Simulation summary

[DFT-r2SCAN] Mg6NbO8 in Pmma, gap: G0W0, wavelength: 589, thickness: 500: computed EP at the smallest direct gap = 0.00 eV
[DFT-r2SCAN] HfTi5O12 in Cmmm: computed EP at the smallest direct gap = 0.00 eV
[DFT-r2SCAN] TiSnO4 in Pnc2, gap: HSE06, wavelength: 589, thickness: 500: computed EP at the smallest direct gap = 0.01 eV
[r2SCAN+U] MnNb2O6 (manganese niobate) in P42/mnm, gap: HSE06, wavelength: 193, thickness: 500: computed EP at the smallest direct gap = 0.01 eV
[r2SCAN+rVV10] Dy9H11S8 in R-3m (remark: 4f levels left out): computed EP at the smallest direct gap = 0.00 eV
[r2SCAN+U] CaYFeO4 in Cmc21, gap: G0W0, wavelength: 193, thickness: 500: computed EP at the smallest direct gap = 0.12 eV
[DFT-r2SCAN] CaTa2O6 (calcium metatantalate) in P-31m, gap: HSE06, wavelength: 589, thickness: 500: computed EP at the smallest direct gap = 0.24 eV
[DFT-r2SCAN] GeSiB2As4O13 in P1, gap: HSE06, wavelength: 589, thickness: 500: computed EP at the smallest direct gap = 0.11 eV
[DFT-r2SCAN] CuSbTeS in P3m1: computed EP at the smallest direct gap = 1.48 eV
[r2SCAN+U] BiCrO3 (bismuth chromite) in C2/c, gap: HSE06, wavelength: 193, thickness: 500: computed EP at the smallest direct gap = 0.00 eV
[r2SCAN+rVV10] Mg3Te2I2 in P-3m1: computed EP at the smallest direct gap = 0.80 eV
[r2SCAN+rVV10] KBaPrTeS2 in Cmcm (remark: 4f levels left out): computed EP at the smallest direct gap = 0.19 eV
[DFT-r2SCAN] LiMg11HgAu5Al6O24 in P-1: computed EP at the smallest direct gap = 0.00 eV
[DFT-r2SCAN] CsB3Se5 in P21/c, gap: HSE06, wavelength: 589, thickness: 500: computed EP at the smallest direct gap = 0.02 eV
[DFT-r2SCAN] ZnGe4Se5 in R3m: computed EP at the smallest direct gap = 0.33 eV
[DFT-r2SCAN] CaHg(O2)2 in P21/c: computed EP at the smallest direct gap = 0.03 eV